First-principles data

At the HSE06+D3(BJ) level, Li2HfBr6 in P-31m, No. 162 shows a calculated largest spacing between adjacent energy levels near the Fermi level of 4.293 eV and a calculated energy gap between occupied and unoccupied states of 4.293 eV.
At the PBE0-1/3 level, a neutral Zn interstitial in MgZn5SeTe5 in P3m1 (36-atom cell) shows a calculated largest spacing between adjacent energy levels near the Fermi level of 2.837 eV and a calculated energy gap between occupied and unoccupied states of 2.837 eV.
According to HSE06, NaSrLaF6 in P3, No. 143 has a calculated largest spacing between adjacent energy levels near the Fermi level of 9.370 eV and a calculated energy gap between occupied and unoccupied states of 9.370 eV.
At the HSE06 level, Na2CdSnS4 in I-4, No. 82 shows a calculated largest spacing between adjacent energy levels near the Fermi level of 3.067 eV and a calculated energy gap between occupied and unoccupied states of 3.067 eV.